Computed values

anti-Ruddlesden-Popper Ca$_4$P$_2$O(100) surface, 6.7 Å film / hybrid DFT (HSE06) (remark: doubtful: the step to a band edge, which was taken from another method's bands, may not hold here) / conduction band minimum below the vacuum level 3.15 eV
ordered CuIn$_{0.5}$Al$_{0.5}$Se$_2$(11-20) surface (space group P-3m1, trigonal), 7.9 Å film / DFT (LDA) / conduction band minimum below the vacuum level 4.16 eV
YAl$_3$O$_6$ (space group C2/m, monoclinic) / DFT (PBE) / a 10.80 angstrom / b-axis lattice constant 3.291 angstrom / unit-cell parameter c 6.942 angstrom
InGaAlAs$_3$(11-20) surface (space group P3m1, trigonal), 4.1 Å film / DFT (LDA) / conduction band minimum below the vacuum level 3.92 eV
ordered Sn$_{0.5}$Ge$_{0.25}$Si$_{0.25}$(11-20) surface (space group R3m, rhombohedral), 4.2 Å film, hydrogen-capped / PET-OMat-S (machine-learned potential) / surface energy referenced to the bulk and molecular H$_2$ 0.136 J/m²
ordered Mg$_{0.25}$Zn$_{0.75}$O(010) surface (space group Amm2, orthorhombic), 3.9 Å film / CHGNet 0.3.0 (machine-learned potential) (remark: doubtful: the cell's symmetry or starting geometry may have kept it from a lower structure) / E$_{surf}$ 2.14 J/m²
ordered In$_{0.5}$Ga$_{1.5}$O$_3$ (space group Cm, monoclinic), neutral v$_\text{O}$ (site 5 of 6), 30-atom cell / DFT (PBE) / avg. 1NN radial relaxation around the defect (+ outward, − inward) -0.036 angstrom / largest host-atom relaxation distance 0.368 angstrom
Mo3SeS5 (space group Cm) / DFT (LDA) / enthalpy of formation -1.04 eV atom⁻¹